Simulation summary

* alpha-Al2O3 (space group R-3c), La on Al's site next to a vacancy of O, charge +1, spin 1/2, about C1 symmetry, nucleus: O with 4 Al at 1.92 to 2.00 Å, 4.25 Å from the atom with the most spin: HSE06 p-orbital spin population in the atom's PAW sphere 0.011 electrons